First-principles data

Formula, System, Theory, Remark, Result
"aqueous HF₂⁻ cleaving the Si-Si bond of Si(OH)₃-SiH₂PH₂ (phosphorus-doped Si, cluster model)", "3 additional explicit H₂O, etchant at 1 mol L⁻¹, associative reaction path", PBE0-D3(BJ)/SMD//B3LYP-D4, "this method missed its lab check; in ωB97M-V/SMD it lies below a neighboring minimum, so is no barrier from that side", "Gibbs energy of the third transition state relative to the separated reactants (H transfer, 25 °C) 28.6 kJ/mol"
Si–N bond cleavage in Si(NH₂)F₂-NHSiH₃ (a silicon nitride cluster model) by OH⁻ with N(CH₃)₄⁺ in aqueous solution, "associative reaction path, 1 M etchant as a preformed complex, 3 added explicit waters", ωB97M-V/C-PCM//B3LYP-D4, "this method missed its lab check; in ωB97M-V/SMD it lies below a neighboring minimum, so is no barrier from that side", "Gibbs energy of the third transition state relative to the separated reactants (Si-N breaks and H transfer, 25 °C) 4.9 kJ/mol"